| Formula | Symmetry | System | Functional | Remark | Result |
|---|---|---|---|---|---|
| trigonal GaInBSb3 | P3m1 | - | PBEsol | - | formation energy 0.3 eV per atom |
| monoclinic Nb3TaC2N2 | Cm | uniaxial ε_[010] = +2%, ε_⊥ = 0 | LDA | - | mean distance to the nearest neighbour 2.098 Å; shortest distance from C to its first shell of neighbours 2.118 Å; longest distance from C to its first shell of neighbours 2.159 Å |
| cubic KCs2SbI6 | Fm-3m | - | PET-OMat-S (machine-learned potential) | - | volume 53 Å³ per atom |
| orthorhombic IrRu3 | Imm2 | +1.6% biaxial strain parallel to (100), zero out-of-plane strain | PBEsol | - | mean distance to the nearest neighbour 2.673 Å; shortest distance from Ru to its first shell of neighbours 2.671 Å; longest distance from Ru to its first shell of neighbours 2.734 Å |
| tetragonal Pt3FeNi4 | I4/mmm | - | PBEsol | - | net magnetic moment 0.8 μB per atom |
| cubic TaSTe | F-43m | cell parameters taken from ReSTe | HSE06 | - | calculated band gap 0.0 eV |
| Ba2TiSnO6 | Pmm2 | -0.5% biaxial strain in the (010) plane | rigid-ion Morse (force field) | doubtful | volume 13 Å³ per atom |
| tetragonal Al2LuYO6 | I-42m | cell parameters taken from LaLuAl2O6 | PBEsol | - | calculated smallest direct gap 3.657 eV |
| InScN2 | P-4m2 | +1% biaxial strain in the (001) plane, other dimensions held | PBE0 | - | calculated smallest direct gap 3.601 eV |
| Ga2AsSb | P3m1 | - | PBE | - | volume 27 Å³ per atom |
| cubic ZrHfSrBaO6 | F-43m | - | MACE-MPA-0 (machine-learned potential) | - | volume 15 Å³ per atom |
| SnGeSi4N8 | Pm | - | PBEsol | - | bulk modulus 199 GPa |
| trigonal Ga2InLuO6 | P-3m1 | (0001) biaxial strain, ε = -2% | PET-OMat-S (machine-learned potential) | without LO-TO splitting | highest zone-center phonon frequency 654 cm⁻¹ |
| Pt2AgZn | Pmmm | -1% biaxial strain in the (100) plane | PBEsol | - | density of states within about 0.2 eV of the Fermi level 0.336 states/eV per atom; mean Fermi velocity 8.089 10⁵ m/s; energy relative to the unstrained cell 2.632 meV/atom; mean in-plane stress, positive in tension -2.886 GPa |
| Pb2TiZrO6 | P4/mmm | - | SevenNet-0 (machine-learned potential) | - | volume 14 Å³ per atom |
| rock-salt titanium mononitride | - | (001) biaxial strain, ε = -0.75% | PBE+D3(BJ)-ATM | - | lowest optical phonon at the zone centre (negative if imaginary) 521.5 cm⁻¹ |
| L10 iron platinum | P4/mmm | (001) biaxial strain, ε = -1.6% | PBE | without LO-TO splitting | highest zone-center phonon frequency 230 cm⁻¹ |
| Si5Ge7P16 | P1 | - | PET-OMAD-S (machine-learned potential) | - | formation energy 0.1 eV per atom |
| monoclinic Pd8Ge3Si5 | Cm | - | PET-OMat-S (machine-learned potential) | - | bulk modulus 134 GPa |
| rhombohedral Mg5S3Se2 | R3m | - | MACE-MPA-0 (machine-learned potential) | - | lowest optical phonon at the zone centre (negative if imaginary) 37.26 cm⁻¹ |
| PtMoSe3Te | P3m1 | - | MACE-MPA-0 (machine-learned potential) | doubtful: it includes the strain energy of another functional's geometry | formation energy -0.2 eV per atom |
| Ru4NiSi10 | I4/m | - | MACE-MPA-0 (machine-learned potential) | - | elastic constant C44 63.92 GPa |
| CoPtNi2Al4 | I4/mmm | - | SevenNet-l3i5 (machine-learned potential) | - | elastic constant C44 75.72 GPa |
| LaIBr | P-3m1 | P-3m1 order with 25% unlike pairs | PBE+D3(BJ) | - | density 5.334 g/cm³; mean distance to the nearest neighbour 3.106 Å; lattice constant a 4.169 Å; lattice constant c 28.59 Å |
| orthorhombic ZrSi3O8 | Cmmm | - | PBEsol | - | lowest optical phonon at the zone centre (negative if imaginary) -79.34 cm⁻¹ |
| L12 AuPd3 | - | (110) biaxial strain, ε = -2% | PW91 | - | density of states within about 0.2 eV of the Fermi level 1.300 states/eV per atom |
| Li2TaNbO6 | P4/m | at 4 GPa | HSE06@PBE | - | calculated band gap 4.0 eV |
| anatase (titania) | - | uniaxial [001] strain of -2% | rigid-ion Morse (force field) | - | lowest optical phonon at the zone centre (negative if imaginary) 260.4 cm⁻¹ |
| orthorhombic hafnium zirconate (HfZrO4) | Pmmn | - | r²SCAN | - | lattice constant a 3.582 Å; lattice constant b 3.582 Å; lattice constant c 10.40 Å; density 8.307 g/cm³; mean distance to the nearest neighbour 2.064 Å; shortest distance from O to its first shell of neighbours 2.057 Å |
| orthorhombic ZnHg2MgO4 | Pmmm | under 4 GPa pressure | BLYP | - | calculated band gap 0.0 eV |
| tetragonal AlTlNi6N2 | P4/mmm | +2.25% biaxial strain parallel to (001), zero out-of-plane strain | PBEsol | - | mean distance to the nearest neighbour 2.068 Å; shortest distance from Al to its first shell of neighbours 2.591 Å; longest distance from Al to its first shell of neighbours 2.735 Å |
| MgZnO2 | R-3m | +1% uniaxial strain along [0001] | PBEsol | without LO-TO splitting | highest zone-center phonon frequency 612 cm⁻¹ |